Calculated properties

[HSE06 on r2SCAN geometries] a-InGaZnO4 (cooling rate 3 K/ps), Zn atom (bonded to 4 O; 2.94 Å from the defect) at interstitial H (charge -1; as a hydroxyl; nearest metals Ga at 2.4 Å, Zn at 2.5 Å, Zn at 2.9 Å, Zn at 2.9 Å and Ga at 3.1 Å) (remark: such values missed their lab check; a learned potential made the glass; metals trap two of the electrons, and in HSE06 such forms are almost never as stable as charge +1): quadrupole coupling C_Q of ⁶⁷Zn = 36.6 MHz